Q: What does DFT-PBEsol give for the (001) Ir6 Ti5 Zn1 surface (Immm) (6.2 Å thick layer)?
A: The E_vac − EF is 4.77 eV.

Task: estimate the WC result for the (10-10) surface of FeAl6Ge2 (P-62m) (5.8 Å film).
Answer: E_vac − EF 4.18 eV

Task: estimate the DFT-PBEsol result for a (110) film of Cs2 F6 Tl1 V1 (thickness t ≈ 13 Å).
Answer: E_vac − EF 3.07 eV

Task: estimate the DFT-HSE06 result for the (100) surface of PdCu8 (I4/mmm) (11.5 Å film) (remark: doubtful).
Answer: E_vac − EF 4.34 eV

Task: estimate the vdW-DF-cx result for the (10-10) Cd1 La1 Pd1 surface (P-62m) (6.6 Å thick layer).
Answer: E_vac − EF 2.37 eV

Task: estimate the DFT-r2SCAN result for the (110) Cu1 Hf1 Sc1 surface (I4mm) (6.7 Å thick layer).
Answer: E_vac − EF 3.42 eV

Task: estimate the DFT (LDA) result for a (001) film of In1 Ti3 (approximately 10 Å in thickness, {10-10}-oriented with respect to the parent hexagonal axes).
Answer: E_vac − EF 4.20 eV

Q: What does DFT-PBEsol give for the (110) surface of FeZn (P4/mmm) (7.1 Å film)?
A: The E_vac − EF is 4.42 eV.